## Pm-3m LaB6(111) on P3121 Se(10-10)
r²SCAN+rVV10 results
remark: this method failed a lab check: work of separation
work of separation: 0.895 J/m²

## interface of PbSnO3 with BaZr0.75Ge0.25O3 (substrate: NdScO3(001))
a dielectric-dependent hybrid + SOC results
hole barrier from the first layer into the second: 0.860 eV
computed first layer's gap: 3.06 eV
computed second layer's gap: 5.54 eV

## hexagonal Co(10-11) on Ba3As2O8(01-12)
r²SCAN+rVV10 results
shortest distance across: 1.99 Å
interface dipole: 2.09 eV

## Xe(100) grown on ScN(100)
r²SCAN+rVV10 with HSE06 band edges results
valence offset (film less substrate): -4.25 eV
conduction offset (film less substrate): 1.80 eV

## trigonal ZrSi2N4 (P-3m1)
r²SCAN results
density: 4.28 g/cm³
energy above competing phases: 256 meV/atom
cohesive energy: 6.08 eV/atom

## WC on InP(110)
r²SCAN results
interface energy: 2.41 J/m²

## monoclinic Hf2InBiO8 (P2)
r²SCAN results
density: 8.82 g/cm³
cohesive energy: 5.87 eV/atom

## RbF(100) grown on LaCuOSe(102)
r²SCAN+rVV10 with HSE06 band edges results
valence offset (film less substrate): -5.73 eV
conduction offset (film less substrate): -0.610 eV

## orthorhombic WVB3 (Cmcm)
r²SCAN results
energy of formation: -0.6 eV per atom

## tetragonal Re3Bi2O12 (I4/mmm)
r²SCAN results
energy of formation: -1.7 eV per atom

## cubic Al2Zr6O (Fm-3m)
r²SCAN results
computed band gap: 0.0 eV

## interface of β-(In0.25Ga0.75)2O3 with β-(In0.125Ga0.875)2O3 (substrate: β-(In0.125Ga0.875)2O3(−201))
a dielectric-dependent hybrid + SOC results
remark: this method failed a lab check: barrier for holes
hole barrier from the first layer into the second: 0.144 eV

## I41/amd HfSiO4(101) on F-43m GaAs(110)
r²SCAN+rVV10 results
work of separation: 0.512 J/m²
shortest distance across: 2.00 Å
interface dipole: -0.311 eV

## Zn2SnO4(100) [spinel (110)] grown on As2Se3(010), lattice match 2
r²SCAN+rVV10 with HSE06 band edges results
valence offset (film less substrate): -1.83 eV
conduction offset (film less substrate): -0.976 eV

## Ta2N(10-10) on a cubic ZnS(110) substrate
r²SCAN+rVV10 with HSE06 band edges results
remark: this method failed a lab check: a barrier's change between two metals on one substrate
electron barrier: 0.970 eV
hole barrier: 2.43 eV

## interface of CdSe with CdS (substrate: CdS0.5Se0.5(110))
HSE06 + SOC results
electron barrier from the first layer into the second: 0.00914 eV
hole barrier from the first layer into the second: 0.574 eV
computed first layer's gap: 1.35 eV
computed second layer's gap: 1.94 eV

## SrSn(010) on a BaSnF6(01-12) substrate, lattice match 2
r²SCAN+rVV10 with HSE06 band edges results
remark: this method failed a lab check: a barrier's change between two metals on one substrate
electron barrier: 1.20 eV
hole barrier: 6.56 eV

## orthorhombic Al2NiDy (Cmcm)
r²SCAN results
bulk modulus: 99 GPa

## BeTe(001) contacted by K
r²SCAN with HSE06 band edges results
remark: this method failed a lab check: a barrier's change between two contacts on one III–V crystal; this method failed a lab check: a barrier's change between two nitrides or other such compounds on Si or Ge
electron barrier: 2.15 eV
hole barrier: 0.255 eV

## cubic ZnRu (Pm-3m)
r²SCAN results
density: 10.23 g/cm³
cohesive energy: 3.78 eV/atom
states at Fermi level: 0.678 per eV per atom

## MoCu2Se4 bilayer
r²SCAN+rVV10 results
remark: this method failed a lab check: work of separation
work of separation: 0.320 J/m²

## D019 Ni3Zr (P6_3/mmc)
r²SCAN results
net moment: 0.0 μB per atom

## Fm-3m CaF2(111) on P-3m1 Ho2O2Se(0001)
r²SCAN+rVV10 results
work of separation: 1.67 J/m²
shortest distance across: 2.26 Å
interface dipole: -0.117 eV

## BeSe(110) grown on CdTe(110)
r²SCAN+rVV10 with HSE06 band edges results
valence offset (film less substrate): -0.776 eV
conduction offset (film less substrate): 1.27 eV

## ScPt3(100) on cubic CuI(100)
r²SCAN+rVV10 results
remark: this method failed a lab check: work of separation
work of separation: 1.52 J/m²

## vertical ZrSSe/MoSSe heterostructure of monolayers
r²SCAN+rVV10 with HSE06 band edges results
remark: this method failed a lab check: barrier for holes
hole barrier from the lower sheet into the upper: 0.692 eV

## cubic Be2Fe6H (Fm-3m)
r²SCAN results
energy of formation: 0.0 eV per atom

## α-Al2O3
G0W0 from r²SCAN results
computed least direct gap by G0W0 with spin-orbit coupling: 9.64 eV
computed excess of the least direct gap over the band gap by G0W0 with spin-orbit coupling: 0.00 eV

## Ar(110) grown on MgF2(110)
r²SCAN+rVV10 with HSE06 band edges results
valence offset (film less substrate): 0.389 eV
conduction offset (film less substrate): 1.17 eV

## ScAl3N4(010) [wurtzite (11-20)] grown on Nb2O5(100)
r²SCAN+rVV10 with HSE06 band edges results
valence offset (film less substrate): 0.711 eV
conduction offset (film less substrate): 1.64 eV

## cubic MgS (F-43m)
r²SCAN results
density: 2.06 g/cm³
cohesive energy: 3.98 eV/atom
lab value: MgS (Fm-3m): density = 2.68 g/cm³ (pycnometry), cohesive energy = 185 kcal/mol (298 K)

## MgSiN2(010) grown on Zn2PN3(100)
r²SCAN+rVV10 with HSE06 band edges results
valence offset (film less substrate): -0.237 eV
conduction offset (film less substrate): 1.14 eV